First-principles data

SiH2(NHtBu)2 adsorbed on Si(100)-(2×1), with one OH and one H on each dimer, and every OH on the same side of the row, coverage 0.42 per nm², intact | HSE06-D3//r2SCAN+rVV10 (remark: not checked against measurements) | adsorption energy (negative if bound) -1.03 eV
electron-induced cleavage of a free Si(GeH₃)Cl₃ molecule into neutral SiCl₃, the GeH₃⁺ fragment ion and 2 outgoing electrons | B2GP-PLYP-D3(BJ)//ωB97X-D3(BJ) (remark: not checked against measurements) | thermochemical threshold energy at 0 K 11.09 eV
gas-phase reaction Mg(MeCp)2 → Mg(MeCp) + MeCp | r2SCAN-D4//PBE0-D3(BJ) (remark: not checked against measurements) | bond dissociation enthalpy at 298 K 312.0 kJ/mol
La3Pt4Zn4 in Immm, r2SCAN structure, axes a < b < c | LAK | mean Fermi velocity 4.92 ×10⁵ m/s